First-principles data

formula & space group & case & functional & result \\
\hline
CrB-type NbB & Cmcm & Zn substituting for Nb, 1 in 14 & optB88-vdW & density of states within about 0.4 eV of the Fermi level 0.284 states/eV per atom \\
Y3ZnGa2 & P-3m1 & - & PET-MAD-S 1.6 (machine-learned potential) & formation energy -0.6 eV per atom \\